First-principles data

Task: estimate the HISS result for V_C near the interface of 4H-SiC with SiO2 on both polar c-plane faces (in 4H-SiC, 1.3 Å from Si-face SiO2/4H-SiC(0001) interface 1, site coordinated by 4 Si) (remark: one site in one model; the defect moves or rebonds away from this site; the same calculation in HSE06 missed its lab check).
Answer: thermodynamic transition level ε(+2/+1) relative to the 4H-SiC valence band maximum 1.78 eV